Simulation summary

| Compound | System | Theory | Effective coordination of N atoms | Mean bond length at N sites [Å] |
|---|---|---|---|---|
| AlN:Li,V (12.5 and 12.5 cat%, respectively), layered hexagonal structure with the layers fixed flat | cell and ions relaxed to zero stress, single Al$_{36}$Li$_6$V$_6$N$_{48}$ SQS cell | r2SCAN+rVV10 | 4.4 | 1.934 |